Simulation summary

RPBE on rescaled r²SCAN geometries predicts that an isolated [2-1-10] wire in vacuum, 1.17 nm in diameter, of VSi2 (P6_222, hexagonal) (39-atom V13Si26 repeat unit) (remark: partly reconstructed from the ideal cut) has a largest local magnetic moment on any atom of 1.54 Bohr magnetons, a minimum local magnetic moment (negative if antiparallel to the largest) of -0.10 Bohr magnetons and a summed site magnetic moments Σm_i per 39-atom cell of 1.46 Bohr magnetons.
r2SCAN gives F on O's site next to a vacancy of Ga in β-Ga2O3 (C2/m) (on the Ga site with 4 O neighbours at a mean 1.84 Å and the O site with 3 Ga neighbours at a mean 1.91 Å, net spin 2 μB at charge 0 and 1 μB at charge -1) a ΔQ in the one-dimensional configuration coordinate diagram (0/-1) of 2.27 amu^½ Å and a ΔR_max between charge states 0 and -1 of 0.19 Å.
PBEsol on r²SCAN geometries predicts that vanadium impurity atoms dissolved in WC (P-6m2, hexagonal) (element-rich limits at μ_i = μ_i(pure element) or where a vacancy formation energy reaches zero, other compounds neglected) (remark: not checked against measurements) has a W-rich equilibrium activation enthalpy of interstitial diffusion, with its most stable site as the zero of energy of 10.26 eV and a C-rich equilibrium activation enthalpy of interstitial diffusion, with its most stable site as the zero of energy of 10.75 eV.
r²SCAN ΔSCF on HSE06 geometries predicts that an O atom (bonded to 1 H at 0.98 Å, 1 Ga at 1.99 Å and 1 In at 2.20 Å; bonded to the added H; 5.3 Å into the amorphous InGaZn4O7 from the interface) at Al on Zn's site with added H (charge +2; 3.6 Å into the amorphous InGaZn4O7 from the interface) in a stack of a-HfO2 on a-InGaZn4O7 (remark: atoms' shifts narrowly missed their lab check; one small model of the interface) has a change in the same atom's O 1s binding energy on introducing the defect of 2.37 eV.
LAK with a full core hole on r²SCAN geometries predicts that an O atom (neighbours Ga at 1.88 Å (which has 4 O), Ga at 1.89 Å (5 O), Ga at 1.93 Å (5 O)) in low-density a-InGaZnO4 model with ρ = 5.53 g·cm⁻³ (non-defective cell, melt-quench realization 7, spectrum broadened by 1 eV, photon energies calibrated using the experimental ZnO peak) (remark: such values missed their lab check; a learned potential made the glass) has an O K-edge onset energy (σ = 0.25 Mb) of 532.79 eV, an O K-edge XAS centroid (528–548 eV) of 538.82 eV, an O K-edge XANES peak energy (peak 1 of 2) of 534.8 eV and an O K-edge absorption peak energy (2nd of 2 peaks) of 539.2 eV.
RPBE gives an N dangling bond (backed by three Ga) near the interface of Al2SiO5 on GaN(0001) (1.0 Å into the GaN from interface 2, the N face, (000-1), of GaN against Al2SiO5, total charge 0, reaction: N-H + H′2 → N-H′ + HH′) (remark: one path at one site in one model; not checked against measurements) an initial-state energy relative to the isolated neutral passivated site and gas-phase H2 of 0.51 eV, a transition-state energy E_TS referenced to the isolated neutral passivated dangling bond and H2(g) of 2.60 eV and a FS energy vs. lone neutral passivated center and H2(g) of 0.51 eV.
RPBE//rev-vdW-DF2 gives HCOOH* → CHOH* + O* on Mo(110) precovered with 2.9 (CH3)3CN/nm² (1.75 nm² surface supercell) (remark: any barrier to entering the layer is left out) an apparent activation barrier, referenced to the gas-phase reactant of 0.48 eV.
HSE06 predicts that Ga replacing Hf near the interface of an amorphous HfO2 layer on amorphous InGa3Zn2O8 (2.6 Å into the amorphous HfO2 from interface 2, at a site bonded to 6 O, Fermi level at the VBM of amorphous InGa3Zn2O8, against α-Ga and hcp Hf) (remark: one site in one model; a hybrid's energy for a metal is a doubtful reference; not checked against measurements) has a defect formation energy in charge state -1 of 7.70 eV.
PBEsol on r²SCAN geometries predicts that an Nb atom inserted into amorphous TaN (largest-void insertion with ionic relaxation, mean of the per-site values) (remark: not checked against measurements; a learned potential made the glass; an estimate, as the glass settled further at some sites) has a solution energy relative to bulk Nb of -0.14 eV.
HSE06 gives Ag_Al in 2H-AlN (charge +1, spin 3/2, about C3v symmetry, nucleus: N with 3 Al at 1.89 Å and 1 Ag at 2.13 Å, 2.13 Å from the atom with the most spin) an isotropic part of the nitrogen-14 hyperfine tensor of 5.96 MHz, an axial part b of the ¹⁴N hyperfine interaction (A∥ = a_iso + 2b) of 6.77 MHz, a C_Q(¹⁴N) of 3.89 MHz, a η_Q of 0.00, a net unpaired spin inside the atomic Voronoi polyhedron of 0.459 electrons and an atomic s spin population ρ_s (PAW sphere) of 0.012 electrons.
LAK on r²SCAN geometries predicts that a metal with a share of the trapped electrons at an O vacancy (charge 0) in amorphous mixed oxide of indium, gallium and zinc in the atomic proportions 3:1:1 (remark: such values missed their lab check, which had only other elements; a learned potential made the glass; some sites may ionize in a larger cell; some sites aren't minima in HSE06; some sites include a lasting rearrangement of the glass) has a mean magnitude of the ¹¹⁵In quadrupolar coupling constant C_Q over the 8 sites coordinated by 5 O of 155 MHz.
PBEsol gives Ca/W co-substituted Pca2₁ HfO2 (Ca on 6.25% of cation sites, W on 6.25% of cation sites) (relaxed lattice parameters and positions (zero stress), one Hf28Ca2W2O64 SQS, no configurational averaging) (remark: not checked against measurements) a B_VRH of 202 GPa and a shear modulus G (VRH) of 104 GPa.
transition-state theory on PBEsol predicts that an individual Bi atom on the (0001) surface of Hf (remark: the same calculation in r2SCAN+rVV10 missed its lab check on barriers) has a k_hop per path along the easiest direction (T = 25 °C) of 2.3e+10 s⁻¹.
rev-vdW-DF2//r²SCAN+rVV10 predicts that the reaction N(surface) + 3/2 F2(g) → 3 F(surface) + 1/2 N2(g) on initially bare NbN(100), after replacing 10.3 N per nm² by 3 F each (0.78 nm² cell) (remark: not checked against measurements; a rebuilt layer, which a real surface needn't reach; the slab may be too thin) has a mean reaction energy between zero coverage and this coverage of -9.41 eV.
r²SCAN on r²SCAN+rVV10 geometries predicts that a freestanding (110)-oriented rutile GeO2 (P42/mnm) film 4 cation layers thick (2×1 surface unit cell, area 36 Å², NH3 adsorbed on both sides, 2 on each) (remark: not checked against measurements) has a surface energy per unit area (mean of both faces, relative to the crystal and free NH3 at 0 K) of -0.07 J m-2, a formation energy from bulk rutile (P42/mnm) and free NH3 molecules at 0 K of -20.5 meV per cation and an adsorption energy per NH3 relative to the bare film (negative if favorable) of -1.375 eV.
r²SCAN+rVV10 predicts that the band of the antisymmetric Si-C stretch of CH3 bonded to Si (mixed with the rock of CH3 bonded to Si; 2 modes per cell) at the reacting site after the step Ge-H* + SiMe3(NMe2) → Ge-SiMe3* + HNMe2 on H-terminated Ge(111) (one H per surface Ge atom) (1.2 nm² supercell) (remark: the product may have lower forms) has a mean length of the bonds involved in the stretch of 1.869 Å, an axial component of the bond's Cartesian interatomic force constant of 14.4 eV/Å² and a contribution of the assigned motion to the band of 48 %.
r2SCAN predicts that an O atom (bonded to 3 In; 3.58 Å from the defect) at an O vacancy with one H 2.9 Å away (charge -1; as H on metal; the missing O was bonded to 2 In, 1 Ga and 1 Zn; the metals nearest to the vacant site are Ga at 1.6 Å, In at 1.9 Å, Zn at 2.3 Å, In at 2.3 Å and Zn at 3.0 Å) in amorphous mixed oxide of indium, gallium and zinc in the atomic proportions 2:1:1 (remark: not checked against measurements; a learned potential made the glass; it may ionize in a larger cell; metals trap two of the electrons, and in HSE06 such forms are almost never as stable as charge +1; without the cell's charged background, about 0.2 eV higher per unit of positive charge; with the core hole its sign may differ) has an initial-state O 1s core-level binding energy shift relative to the O average in the defect-free film of -0.61 eV and an initial-state O 1s core-level shift (CLS) from the same atom's binding energy in the pristine structure of -0.17 eV.
transition-state theory on HSE06-D3(BJ)//r²SCAN+rVV10 predicts that the reaction O-InEt2* + H2O → O-InEt(OH)* + C2H6 (co-reactant's ligand exchange; following O-H* + InEt3 → O-InEt2* + C2H6; the grafted In is bonded to one O and one OH of the surface) on hydroxylated rutile SnO2(110) with 4.7 terminal OH and 4.7 bridging OH per nm² (surface cell area 1.29 nm²) (remark: r2SCAN+rVV10 missed its lab check on barriers; a higher saddle may lie on the way; sensitive to the slab's thickness) has a log rate (base 10, s⁻¹ per free site) with the gas at 1 Torr as the initial state, at 100 °C of -1.4, a log rate (base 10, s⁻¹ per free site) with the gas at 1 Torr as the initial state, at 200 °C of -0.7, a log rate (base 10, s⁻¹ per free site) with the gas at 1 Torr as the initial state, at 300 °C of -0.2, a log rate (base 10, s⁻¹ per free site) with the gas at 1 Torr as the initial state, at 400 °C of 0.2, a log10 of the rate constant in s⁻¹ from the adsorbed state at 100 °C of 0.3 and a log10 of the rate constant in s⁻¹ from the adsorbed state at 200 °C of 3.0.
r2SCAN predicts that Si-doped InAlP2 (P-4m2, 1.4×10²¹ cm⁻³, 12.5% of Al sites substituted) (periodically doped ordered alloy, neutral impurities, r2SCAN cell parameters from before doping, excluding SOC) (remark: the same calculation in HSE06 missed its lab check; the Fermi level is uncertain; the sampled k-points may miss some valleys) has a Fermi level relative to the valence band maximum of 2.192 eV.
LAK on r²SCAN geometries gives a Ga atom (bonded to 4 O; to 5 O without the defect; 2.04 Å from the defect) at an O vacancy holding one H (charge +1; as H on metal; the missing O was bonded to 1 In and 2 Ga; nearest metals Ga at 2.0 Å, In at 2.1 Å, Ga at 2.2 Å, Ga at 3.1 Å and In at 3.6 Å) in amorphous mixed oxide of indium, gallium and zinc in the atomic proportions 1:4:1 (remark: such values missed their lab check; a learned potential made the glass) a quadrupole interaction constant C_Q of the ⁷¹Ga nucleus of -24.1 MHz.
DD-r²SCAN gives a nearest-neighbor Zn_Ga–V_P pair in zinc-blende GaP (F-43m, cubic) (lowest-energy configuration for each charge state) (remark: not checked against measurements) an Ω_rel at q = 0 of -8.5 Å^3, a lowest (most negative or least positive) strain derivative of the formation energy among defect orientations, (001) biaxial tension, q = 0 of 32 meV/%, a maximum dE_f/dε over defect orientations for biaxial tensile strain in the (001) plane, charge state 0 of 100 meV/%, a strain sensitivity of the defect formation energy under [110] uniaxial tensile stress, signed minimum over orientations (q = 0) of 5 meV/% and a rate of change of the formation energy with uniaxial-stress tensile strain along [110], q = 0, highest value over orientations of 93 meV/%.
r²SCAN+rVV10 gives the band of the rock of CH3 bonded to Si (mixed with the rock of CH3 bonded to Si and W; the lower in wavenumber of 2 such; one mode per cell) at the reacting site after the step SiMe3(NMe2) → SiMe3* + NMe2* on bare (110)-oriented W (1.1 nm² supercell) (remark: the product may have lower forms) a contribution of the assigned motion to the band of 67 %.
HSE06 on r²SCAN geometries predicts that an O atom (bonded to 2 Ga and 1 Zn; 3.65 Å from the defect) at an O vacancy (charge +2; the missing O was bonded to 2 In and 1 Ga; nearest metals In at 2.2 Å, Ga at 2.8 Å, In at 3.0 Å, Zn at 3.2 Å and Ga at 3.3 Å) in amorphous mixed oxide of indium, gallium and zinc in the atomic proportions 1:3:2 (remark: such values missed their lab check; a learned potential made the glass) has a ¹⁷O C_Q of 5.64 MHz.
ωB97X-D3(BJ) predicts that the reaction of Zr(OH)F3 with H2O to form Zr(OH)2F2 and HF in the gas phase has a ΔS_rxn at 298 K and 1 bar of 3.0 J/(mol K) and a reaction zero-point energy change ΔE_ZPE of -4.4 kJ mol⁻¹.
harmonic transition-state theory on rev-vdW-DF2 predicts that (CH3)3CNH2* decomposition to CH3C(CH2)(CH3)NH2* and H* on the (111) face of iridium carrying 3.1 acetylacetonate groups per square nanometer (1.61 nm² cell, acac: acetylacetonate) (remark: this method missed its lab check on clean surfaces' barriers; the layer has a lower arrangement that the search missed; the layer rearranges into a higher form than its reference, and a lower one may exist; the search may have missed a lower arrangement of the layer; any barrier to entering the layer is left out; may be too fast, as any rise to the separated fragments isn't counted) has a log10(s_r) at 300 °C, with s_r the reactive sticking coefficient without blocking by the layer of -7.9.
binary-encounter-Bethe (BEB) theory on G0W0 levels//ωB97X-D3(BJ) predicts that gaseous Ru(C2H4) (name: (ethylene)ruthenium) (remark: not checked against measurements) has a total ionization cross section at an incident electron energy of 8 eV of 0.378 Å², a total ionization cross section at an incident electron energy of 10 eV of 1.66 Å², a total ionization cross section at an incident electron energy of 12 eV of 3.13 Å², a total ionization cross section at an incident electron energy of 15 eV of 5.27 Å², a total ionization cross section at an incident electron energy of 20 eV of 8.38 Å² and a total ionization cross section at an incident electron energy of 30 eV of 12.2 Å².
HISS gives Cl on Se's site in 2H-WSe2 (P63/mmc) (net spin 0 μB at charge +1 and 1 μB at charge 0) (remark: the carrier changes its orbital on the way; from an extrapolated curve; such barriers missed their lab check, and real ones can be far lower) a classical electron capture barrier at charge +1 from the configuration coordinate diagram of 0.06 eV.
PBEsol predicts that an isolated Co adatom on Cu(100) with 25% Au in the top layer (remark: the same calculation in r2SCAN+rVV10 missed its lab check on metal adatoms; the added element's arrangement is assumed) has an adatom adsorption energy, E_ads = E(slab+atom) − E(slab) − E(atom) of -3.605 eV.
DD-PBE0 on HSE06 geometries predicts that a nearest-neighbor Mg_Hf–Nb_Hf pair in baddeleyite-type HfO2 (charge -2, spin 1/2, about C1 symmetry, nucleus: Nb with 7 O at 1.92 to 2.31 Å, part of the defect and with the most spin) (remark: not checked against measurements) has a C_Q(⁹³Nb) of 123 MHz.
G0W0@ωB97X-D3(BJ)//ωB97X-D3(BJ) predicts that gaseous Te(NHMe)2 (name: bis(methylamido)tellurium) (remark: not checked against measurements) has a BE of occupied level 2 (levels counted from the highest, degeneracies grouped) of 8.8 eV, a BE of occupied level 3 (levels counted from the highest, degeneracies grouped) of 9.9 eV, a BE of occupied level 4 (levels counted from the highest, degeneracies grouped) of 11.2 eV, a BE of occupied level 5 (levels counted from the highest, degeneracies grouped) of 12.9 eV, a BE of occupied level 6 (levels counted from the highest, degeneracies grouped) of 14.0 eV and a BE of occupied level 7 (levels counted from the highest, degeneracies grouped) of 14.5 eV.
r2SCAN gives Fe_Ti in anatase TiO2 (I4_1/amd, tetragonal) (μ_tot(q = 0) = 4 μB, μ_tot(q = -1) = 5 μB) a ΔQ in the one-dimensional configuration coordinate diagram (0/-1) of 2.07 amu^½ Å and a ΔR_max between charge states 0 and -1 of 0.21 Å.
optB86b-vdW on r²SCAN geometries gives interstitial Ni diffusion in Ta (P4_2/mnm, tetragonal) (remark: not checked against measurements; a lower path may be missing) a formation energy of the highest transition state for Ni migration, referenced to bulk Ni of 2.34 eV.